GGA-PBEsol run on AgHg2BSe3S (Pmn21, No. 31) finished: average volume per atom = 22.6 A^3/atom
r²SCAN run on InGaBAlP4 (Pm, No. 6), uniaxially strained by -3.6% along [001], zero transverse strain (remark: without LO-TO splitting) finished: highest Γ-point phonon frequency = 671 cm⁻¹
HSE run on zinc-blende MgSe (F-43m) finished: calculated E_gap = 3.65 eV [experiment: band gap = 4.05 eV (zinc blende, 300 K)]
r²SCAN run on ordered RbGaSe0.5Te1.5 (C2, No. 5) (remark: without LO-TO splitting) finished: highest Γ-point phonon frequency = 232 cm⁻¹
BEEF-vdW run on MnAl (P4/mmm, No. 123), at 15 gigapascals finished: spin polarisation of the electronic states near the Fermi level = -84.32 %, maximum site-projected spin moment = 1.803 Bohr magnetons [experiment: MnAl (τ, P4/mmm) at ambient pressure: ordered moment = 1.94 μB (for Mn)]
rMS-RPBEl run on CoNiB2 (Amm2, No. 38) finished: density of electronic states g(E) within roughly 0.2 eV on either side of the Fermi level = 0.484 states/eV per atom, Fermi-surface average of v_F = 3.535 10⁵ m/s
MACE-MPA-0+D3(BJ) (machine-learned potential) run on Li2TeBr6 (P-31m, No. 162) finished: average volume per atom = 27.3 A^3/atom
GGA-PBEsol run on ZnGaAsS (R3m, No. 160), biaxially strained by +0.75% in the (0001) plane finished: calculated minimum direct band gap = 0.876 eV
r²SCAN run on Hf2Zr2CN3 (P4mm) finished: ρ_ph(300 K) in the ab plane = 16.99 μΩ-cm, phonon resistivity ρ_ph parallel to c at T = 300 K = 29.50 μΩ-cm, electron-phonon coupling strength λ = 0.751, electron mean free path (EMFP) at 300 K = 4.976 nm
r²SCAN run on HfZnAl2 (Cmmm, No. 65) finished: average volume per atom = 16.3 A^3/atom
rVV10 run on HfSnS2Se2 (Cm, No. 8) finished: formation energy from the elements = -0.89 eV atom⁻¹
GGA-PBEsol run on Be4TeO3 (Amm2, No. 38) finished: reflectance at 589 nm = 17.43 %, real part of the complex refractive index at 589 nm = 2.415, imaginary part of the refractive index at 589 nm = 0.190, real part of the complex refractive index at 193 nm = 1.990, imaginary part of the refractive index at 193 nm = 1.471
PET-MAD-S 1.6 (machine-learned potential) run on Pb3MgSe2Te2 (R3m, No. 160), at the lattice parameters of Pb3CdSe2Te2 (remark: without LO-TO splitting) finished: highest Γ-point phonon frequency = 215 cm⁻¹
DFT-LDA run on NaTlS (P3m1, No. 156) finished: calculated E_gap = 1.49 eV
r2SCAN+D3(BJ)-ATM run on SrHgO2 (P63/mmc, No. 194) finished: static dielectric constant ε_0 = 6.8
GGA-PBEsol run on AuCu2In (P4/mmm) finished: average volume per atom = 15.0 A^3/atom